compound	space group	functional	remark	enthalpy of mixing ΔH_mix from the P-6m2 end members ScAgGa and ScAgAl [meV atom⁻¹]
ordered ScAgAl0.25Ga0.75	Imm2, orthorhombic	optPBE-vdW	doubtful: the cell and its end members may not have kept one structure	-1.187